Simulation summary

When LuN2 in Fm-3m, no. 225 (on the lattice of NpN2) is calculated with PET-OMat-S (machine-learned potential), the elastic constant C11 is 83.87 GPa, the elastic constant C12 is 211.8 GPa and the elastic constant C44 is 61.16 GPa. We ran DFT-PBEsol on Cu2ThP2 in P-3m1, no. 164 and found that its elastic constant C11 is 219.5 GPa, its elastic constant C12 is 63.96 GPa, its elastic constant C13 is 83.31 GPa, its elastic constant C33 is 231.4 GPa and its elastic constant C44 is 1.03 GPa.